Calculated properties

1. reaction Ni(CH2CHCH2)Cp(g) + 1/3 HCHO(g) → Ni(s) + 5/3 CpH(g) + 1/3 H2O(g): ωB97M-V with measured sublimation enthalpies (remark: this method missed its lab check) heat of reaction at 298 K (ΔH) -1.27 eV
2. amorphous In-Ga-O with In:Ga = 2:1, O atom (bonded to 1 In and 2 Ga; 3.42 Å from the defect) at an O vacancy (charge +2; the missing O was bonded to 2 In and 2 Ga; nearest metals Ga at 2.3 Å, Ga at 2.3 Å, In at 2.4 Å, In at 2.4 Å and In at 3.6 Å): r2SCAN meta-GGA (remark: such values missed their lab check; a learned potential made the glass) C_Q (e²qQ/h) of ¹⁷O 6.03 MHz, EFG tensor asymmetry 0.27
3. Mo(110) (clean), band of the skeletal bend at CH bonded to two C and three Mo (mixed with the symmetric Mo-C stretch of CH bonded to two C and three Mo; the 4th highest in wavenumber of 5 such; one mode per cell) at the reacting site after the step Pt(MeCp)Me3 → Pt(MeCp)Me2* + Me*, slab model with a cell area of 1.1 nm²: r2SCAN+rVV10 (remark: not checked against measurements; other bonds also changed, which the equation doesn't show; the product may have lower forms) out-of-plane IR intensity per cell 0.2 km/mol
4. gaseous MnC12H17N3 in the saturated vapor over solid Mn2(C7H12N3)2(C5H5)2 (C7H12N3 has SMILES C1CN=C2[N-]CCCN2C1), P-1 phase, molecular solid, 1 formula unit in each primitive cell: r2SCAN-D4//rev-vdW-DF2 (remark: the same calculation in rev-vdW-DF2 missed its lab check on differences between like compounds; melting and decomposition are ignored; this method overstates metal-organics' vapor pressures, on average over tenfold; the crystal's bond lengths may be wrong, to judge by measurements; a very soft mode may overstate the entropy and pressure) vapor mole fraction yi at P_sat = 1 Torr 0.11
5. α-cristobalite SiO2(101) with 4.9 single silanols per nm², band of the Si-O stretch of OH bonded to Si (mixed with the bend of OH bonded to Si; motion of the slab's own bonds; the lower in wavenumber of 2 such; one mode per cell) at the reacting site before the step O-MoOCl3* + H → O-MoOCl2* + HCl (earlier: MoOCl4 binds at O-H and loses Cl as HCl), 1.6 nm² cell: DFT (PBEsol) mean internuclear distance r of the bonds taking part in the stretch 1.643 Å
6. cubic yttrium oxide, Sb at the Y position (Sb_Y), defect charge -3, S = 1/2, Y position (6 × O, d_avg = 2.28 Å), ~C2 point symmetry: DD-PBE0 on HSE06 geometries (remark: this charge is never the stable one) sum of O atomic spin populations 0.37 electrons, sum of Sb atomic spin populations 0.51 electrons, sum of Y atomic spin populations 0.12 electrons
7. adsorbed CH3CH splitting into adsorbed CH3 and CH on the η2-CuAl(001) slab (Al/Cu-terminated, axes b < c < a): RPBE//rev-vdW-DF2 Ea from the adsorbed reactant 2.16 eV
8. ordered Hf0.5Zr0.5O2 (space group Pc, No. 7), pair made of Sc at the Hf position and La at the Zr position (Sc_Hf–La_Zr), 0 charge state, polar o-phase, Hf and Zr ordered on alternate (001) planes: r2SCAN meta-GGA q_Bader(O) for one atom 1.4 Å from the defect center -0.74 e, q_Bader(O) for one atom 2.1 Å from the defect center -1.32 e, q_Bader(O) for one atom 2.2 Å from the defect center -1.31 e, q_Bader(O) for one atom 2.6 Å from the defect center -1.34 e, net Bader charge of one oxygen atom located 2.7 Å from the center of the defect, for the lower-valued of 2 kinds of site there -1.32 e, Bader charge on a single O atom at 2.7 Å from the defect centre, the higher of 2 distinct values there -0.76 e
9. otherwise H-covered 3C-SiC(001)-2×1, reaction H(g) + CH3* → CH4(g) (abstraction by a radical) at a surface Si atom, a neighbouring Si bears H, 1.52 nm² cell: transition-state theory on HSE06-D3(BJ)//r2SCAN+rVV10 (remark: r2SCAN+rVV10 missed its lab check on barriers; a higher saddle may lie on the way) log10 r (r in s⁻¹ per free site), from the gas phase at 1 Torr and 1100 °C 2.1, log10 r (r in s⁻¹ per free site), from the gas phase at 1 Torr and 1350 °C 2.6, log10 r (r in s⁻¹ per free site), from the gas phase at 1 Torr and 1600 °C 3.0
10. Ce-substituted HfO2 with the tetragonal P42/nmc structure and an Ce cation fraction of 12.5%, coherent with the (001) plane of the polar phase at -2% biaxial strain, in its own most stable orientation, one SQS supercell (Hf28Ce4O64): r2SCAN+rVV10 (remark: the tetragonal cell is distorted, and is tetragonal only on average; the cell is held, and may deform if free) mean Born effective charge on Ce atoms 5.39 e, mean Born effective charge on Hf atoms 5.28 e, mean Born effective charge on O atoms -2.65 e
11. reaction Ir(CH2CHCHCH2)(Cp)* → Ir(cyclo[CCHCHCHCH])(CH2CHCHCH2)* + H* on Ir(111): harmonic transition-state theory on RPBE//rev-vdW-DF2 (remark: an adsorbate's ring lies on the surface, and has nearly left its metal) log10(k_rev/s⁻¹) at 300 °C, per site at unit coverages -6.2
12. hydroxylated wurtzite ZnO (10-10) with terminal OH, bridging OH and H2O densities of 3.0, 3.0 and 3.0 nm⁻² respectively, reaction O-H* + SiH2(NEt2)2 → O-SiH2(NEt2)* + HNEt2 (first ligand exchange), 1.34 nm² simulation cell: r2SCAN+rVV10 (remark: this method missed its lab check on barriers; a higher saddle may lie on the way; a lower path may exist; crowded by its periodic images) activation barrier from the adsorbed state 0.30 eV, transition-state energy relative to the separated reactants -0.59 eV
13. the reaction 1/2 AlH3(N(CH3)3)(g) + 1/2 [Cu(Me-amd)]2(g) → Cu(s) + 1/2 AlH2(Me-amd)(g) + 1/2 HMe-amd(g) + 1/2 N(CH3)3(g), HMe-amd: N,N'-dimethylacetamidine, Me-amd: N,N'-dimethylacetamidinate: optB88-vdW//rev-vdW-DF2 (remark: this method missed its lab check, putting depositions too far uphill) ΔE_elec of reaction -0.84 eV, ΔG_rxn (200 °C, each gas at 1 bar) -1.30 eV, ΔG_rxn (300 °C, each gas at 1 bar) -1.40 eV, ΔG_rxn (400 °C, each gas at 1 bar) -1.49 eV
14. OH-terminated amorphous HfO2 (6.7 OH nm⁻²), S atom (bonded to O and 2 Cl) of intact adsorbed SOCl2, at a coverage of 0.84/nm²: r2SCAN ΔSCF on r2SCAN+rVV10 geometries (remark: not checked against measurements; one small patch, and a learned potential made the glass; at best metastable, as a reacted form is lower; less sure, as electrons probably drifted into a level that the hole pulls down) S 2p3/2 binding energy shift vs. gaseous SOCl2 (reference S bonded to O and 2 Cl) -2.02 eV, final-state component of the S 2p3/2 core-level shift (CLS) vs. S bonded to O and 2 Cl in gas-phase SOCl2 -1.97 eV
15. surface-hydroxylated α-Al2O3(0001) with bridge-bonded OH at an areal density of 15.3 nm⁻², band of the Al-O stretch of OH bonded to two Al (mixed with the Al-O stretch of OH bonded to two Al and Ti; the lower in wavenumber of 2 such; one mode per cell) at the reacting site after the step O-SiMe3* + TiCl4 → O-TiCl3* + SiMe3Cl (earlier: SiMe3(NMe2) binds at O-H and loses NMe2 as HNMe2), slab model with a cell area of 1.4 nm²: DFT (PBEsol) (remark: such values missed their lab check in r2SCAN+rVV10; the product may have lower forms; less sure, as it couples to atoms that were held) vibrational frequency in the harmonic approximation 616 cm^-1
16. amorphous In-Ga-O with In:Ga = 1:2, Ga atom (neighbours O at 1.86, 1.91, 1.93 and 1.97 Å; nearest metal In at 3.08 Å; 2.0 Å from the defect) at an O vacancy (charge +1; the missing O was bonded to 1 In and 2 Ga; nearest metals Ga at 2.0 Å, In at 2.0 Å, Ga at 2.5 Å, Ga at 3.0 Å and Ga at 3.4 Å): LAK on r2SCAN geometries (remark: a learned potential made the glass; this form is never the stable one in HSE06) Ns↑ − Ns↓ in the atom's PAW sphere 0.013 electrons, α minus β p-electron population in the atom's PAW sphere 0.014 electrons, d-projected spin population within the atomic PAW sphere 0.007 electrons
17. a shorted capacitor of polar (Pca21) ZrO2 (111) between Ru(0001) electrodes, 6 cation planes thick, hcp Ru strained to fit the film, abrupt single-domain model, polarization counted from cubic fluorite, with 1/2 O removed and 1/2 N added for each outermost cation at its top interface, polarized away from the top interface: r2SCAN+rVV10 (remark: not checked against measurements) out-of-plane electric field in the film (negative when opposite to the polarization) 2.2 MV/cm
18. amorphous In-Ga-O with In:Ga = 1:1, O atom (of those within 4 Å) whose 1s level changes most at an O vacancy (charge +2): r2SCAN with a full core hole (remark: such values missed their lab check; a learned potential made the glass; some sites aren't minima in HSE06; some sites include a lasting rearrangement of the glass) O K-edge XAS center-of-mass shift vs. the same atom with no defect (avg. of 38 sites) -0.06 eV, defect-induced shift of the O K-edge XAS centroid for the same atom (lowest of 38 sites) -0.56 eV, change in centroid energy of an atom's O K-edge absorption on introducing the defect, highest of 38 sites 0.61 eV, spread (1 s.d.) of the shift in the centre of gravity of the O K-edge absorption among 38 sites 0.26 eV, average shift in the center of gravity of the O K-edge absorption relative to the same atom without the defect (10 sites with 2 In and 1 Ga nearest neighbors) -0.06 eV, average shift in the center of gravity of the O K-edge absorption relative to the same atom without the defect (3 sites with 2 In and 2 Ga nearest neighbors) -0.21 eV
19. Br-substituted m-WO3(001), initially bare, with 1.8 O per nm² removed and 2 Br added for each, reaction O(surface) + 2 HBr(g) → 2 Br(surface) + H2O(g), in-plane supercell area: 1.08 nm2: (RPA+rSE)@PBEsol//r2SCAN+rVV10 (remark: not checked against measurements; rSE may overbind here) average reaction energy from zero to this coverage -0.97 eV
20. In3AlAs4 (space group P-43m), Br on As's site, an ordered alloy, with the pure elements as reservoirs: r2SCAN+rVV10 with HSE06 band edges (remark: not checked against measurements) defect formation energy with EF halfway between the VBM and CBM 0.13 eV, most stable charge state with the Fermi level at midgap 2 e
21. amorphous Ga-Zn oxide (Ga:Zn = 5:1), Ga atom (bonded to 5 O; 3.95 Å from the defect) at an O vacancy (charge 0; the missing O was bonded to 2 Ga and 1 Zn; nearest metals Ga at 1.6 Å, Ga at 1.6 Å, Zn at 2.3 Å, Ga at 2.9 Å and Ga at 3.2 Å): r2SCAN meta-GGA (remark: such values missed their lab check; a learned potential made the glass) ⁷¹Ga quadrupolar coupling constant C_Q -11.2 MHz, EFG tensor asymmetry 0.56
22. Ni(CH2CHCH2)Cp adsorbed on Ni-terminated δ-Ni2Si(100) (axes b < a < c) precovered with 22.9 Ni per nm², periodic surface cell of 1.05 square nanometres: RPBE//rev-vdW-DF2 (remark: the same calculation in rev-vdW-DF2 missed its lab check on clean surfaces) formation energy against Ni(CH2CHCH2)Cp(g) -1.65 eV, change in E_ads with respect to the pristine surface (positive = less strongly bound) -0.36 eV
23. non-crystalline SnO2, one Kr atom, most stable site in a single supercell, center 2.28 Å from the nearest unperturbed host atom, shortest guest–host distance d(Kr–O) = 2.65 Å: r2SCAN on r2SCAN+rVV10 geometries (remark: not checked against measurements; a learned potential made the glass) binding energy of the dissolved species in the host (free gas as zero, negative if bound) 1.98 eV
24. aqueous [Co(C3H4N2)2(H2O)4]³⁺, octahedral, singlet, ligand bound by 2 ring N, protonated at ring N ×2; ligand, in any protonation state: pyrazole: B3LYP-D4/C-PCM with no outer waters O–H distance for the bond involving the most positive hydrogen atom 0.975 Å, ZPE 666.3 kJ/mol, co-ordination number of the cobalt centre 6